{"formula": "cubic MoFe4Cu", "sg": "F-43m, no. 216", "xc": "r2SCAN meta-GGA", "Re(ε) at 633 nm": 1.4, "absorptive part ε_2 of the complex permittivity for 633 nm light": 28}
{"formula": "hexagonal Pd6Si2B", "sg": "P-62m, no. 189", "xc": "r2SCAN meta-GGA", "Re(ε) at 633 nm": 5.8, "absorptive part ε_2 of the complex permittivity for 633 nm light": 15}
{"formula": "Rh3Zn2Si2", "sg": "R-3m", "xc": "r2SCAN meta-GGA", "Re(ε) at 633 nm": 1.5, "absorptive part ε_2 of the complex permittivity for 633 nm light": 17}
{"formula": "cubic NbCoRuZn", "sg": "F-43m, no. 216", "xc": "r2SCAN meta-GGA", "Re(ε) at 633 nm": 15, "absorptive part ε_2 of the complex permittivity for 633 nm light": 30}
{"formula": "orthorhombic SrAu2Al5", "sg": "Immm, no. 71", "xc": "r2SCAN meta-GGA", "Re(ε) at 633 nm": 5.9, "absorptive part ε_2 of the complex permittivity for 633 nm light": 26}
{"formula": "InNbS2", "sg": "P63/mmc", "xc": "r2SCAN meta-GGA", "Re(ε) at 633 nm": 8.6, "absorptive part ε_2 of the complex permittivity for 633 nm light": 9.7}
{"formula": "tetragonal Pd2AuGa2", "sg": "P4/mbm, no. 127", "xc": "r2SCAN meta-GGA", "Re(ε) at 633 nm": 1.3, "absorptive part ε_2 of the complex permittivity for 633 nm light": 17}
{"formula": "monoclinic Sc6SiP2S3", "sg": "C2/m, no. 12", "xc": "r2SCAN meta-GGA", "Re(ε) at 633 nm": 4.9, "absorptive part ε_2 of the complex permittivity for 633 nm light": 9.8}
{"formula": "orthorhombic ZnSc4Se3", "sg": "Cmmm, no. 65", "xc": "r2SCAN meta-GGA", "Re(ε) at 633 nm": -0.87, "absorptive part ε_2 of the complex permittivity for 633 nm light": 10}
{"formula": "SrZn12", "sg": "I4/mmm", "xc": "r2SCAN meta-GGA", "Re(ε) at 633 nm": -22, "absorptive part ε_2 of the complex permittivity for 633 nm light": 36}
{"formula": "tetragonal Zr2Pd3Cu", "sg": "P4mm, no. 99", "xc": "r2SCAN meta-GGA", "Re(ε) at 633 nm": 11, "absorptive part ε_2 of the complex permittivity for 633 nm light": 9.9}
{"formula": "orthorhombic Y3Ni4", "sg": "Cmcm, no. 63", "xc": "r2SCAN meta-GGA", "Re(ε) at 633 nm": -2.7, "absorptive part ε_2 of the complex permittivity for 633 nm light": 20}
{"formula": "LaAg2", "sg": "Imma", "xc": "r2SCAN meta-GGA", "Re(ε) at 633 nm": -8.2, "absorptive part ε_2 of the complex permittivity for 633 nm light": 9.4}
{"formula": "Sc5RuIr4", "sg": "P4/mmm", "xc": "r2SCAN meta-GGA", "Re(ε) at 633 nm": -8.6, "absorptive part ε_2 of the complex permittivity for 633 nm light": 12}
{"formula": "tetragonal LaMnCoC2", "sg": "I-4m2, no. 119", "xc": "r2SCAN meta-GGA", "Re(ε) at 633 nm": 0.43, "absorptive part ε_2 of the complex permittivity for 633 nm light": 18}
{"formula": "cubic Pt7Zn", "sg": "Fm-3m, no. 225", "xc": "r2SCAN meta-GGA", "Re(ε) at 633 nm": -21, "absorptive part ε_2 of the complex permittivity for 633 nm light": 16}